According to r²SCAN, monoclinic NaAc2PtO6 (space group P21/c) has a nearest neighbours (Pt–O) of 1.98 Å, a nearest neighbours (Na–O) of 2.23 Å and a nearest neighbours (Ac–O) of 2.52 Å.